[r2SCAN molecular dynamics] bare Pt(111), one impact of a neutral 14.3 eV Xe atom, incident at 45° from the normal, on a line that passes 0.88 Å from Pt at the top and 1.29 Å from Pt at the top, slab at 0 K (remark: not checked against measurements; one trajectory, not a mean): Xe kinetic energy after reflection = 6.10 eV, kinetic energy of reflected xenon normalised to its impact energy (E/E0) = 42.6 %, exit angle of the scattered Xe from the surface normal = 53 deg, θ_scat of reflected Xe (measured from the incident direction) = 85 deg